Calculated properties

Task: estimate the GGA-PBEsol result for P substituting for Se in a sheet of PtSe2 (1 in 24).
Answer: length of lattice vector a 3.705 Å, thickness d from the bottommost to the topmost atom 2.640 Å, average distance from the dopant site to its 3 nearest neighbors 2.329 Å and per-atom area change ΔA/A0 0.203 %